First-principles data

HfZrVSe$_{6}$ (#146), on the lattice of HfZrVS6 by rVV10 => DOS within ~0.2 eV of E$_{F}$ 0.475 states/eV per atom, spin polarization P close to the Fermi level 76.06 %, highest spin magnetic moment among all atomic sites 1.202 Bohr magnetons
Sr$_{2}$Pd$_{3}$CuBi$_{4}$ (#115) by DFT-PBEsol => DOS within ~0.2 eV of E$_{F}$ 0.446 states/eV per atom